Computed values

α-cristobalite SiO$_2$(101) with 4.9 single Si-OH groups per nm², reaction In-O-H* + HfCl4 → In-O-HfCl3* + HCl (next cycle's ligand exchange; following O-H* + InMe3 → O-InMe2* + CH4 and then O-InMe2* + H2O → O-InMe(OH)* + CH4 and then O-InMe(OH)* + H2O → O-In(OH)2* + CH4; the grafted In is bonded to one O and one OH of the surface), 1.63 nm² cell
functional: r²SCAN+rVV10
Bader net atomic charge on the reacting O atom, transition state: -1.25 e
Bader net atomic charge on the reacting H atom, transition state: 0.36 e
Bader net atomic charge on the reacting Hf atom, transition state: 2.55 e
Bader net atomic charge on the reacting Cl atom, transition state: -0.33 e